[SOGGA] Fe9Al2Ga [C2/m], C2/m order (remark: doubtful: it includes the strain energy of another functional's geometry): ΔE vs. Immm order = 0.078 meV atom⁻¹
[SG4] Al₃Se₂S [No. 12], ordered variant in C2/m (remark: doubtful: it includes the strain energy of another functional's geometry): ΔE vs. Immm order = 0.257 meV atom⁻¹
[LDA] Sr2CaMgCl8 [Pmmm] (remark: doubtful: it includes the strain energy of another functional's geometry): ΔE vs. Immm order = 8.858 meV atom⁻¹
[HSE] SrCa2Te3 [C2/m], C2/m order: ΔE vs. Immm order = -2.542 meV atom⁻¹
[HSE] Sn₂MgSe₃ [No. 15]: ΔE vs. Immm order = 1.648 meV atom⁻¹
[vdW-DF3-opt2] Ba3SrAu2O [Cmmm] (remark: doubtful: it includes the strain energy of another functional's geometry): ΔE vs. Immm order = 59.28 meV atom⁻¹
[GGA-PBEsol] Ni₂MgO₃ [No. 12] (remark: doubtful: two programs disagree under PBEsol): ΔE vs. Immm order = -60.13 meV atom⁻¹
[HSE] BaSr2O3 [C2/c]: ΔE vs. Immm order = -0.459 meV atom⁻¹
[HSE] Al₃P₂As [No. 12], ordered variant in C2/m (remark: doubtful: it includes the strain energy of another functional's geometry): ΔE vs. Immm order = 0.555 meV atom⁻¹
[r²SCAN] In₂NaBr₃ [No. 71], ordered variant in Imm2: ΔE vs. Immm order = 0.000 meV atom⁻¹
[rigid-ion Morse (force field)] Ba2SrO3 [Immm], Imm2 order: ΔE vs. Immm order = 0.000 meV atom⁻¹
[HSE] Ba6Au3Sb2As [C2/m], C2/m order: ΔE vs. Immm order = 0.132 meV atom⁻¹
[r²SCAN] Au₂Cs₃I [No. 15]: ΔE vs. Immm order = -0.444 meV atom⁻¹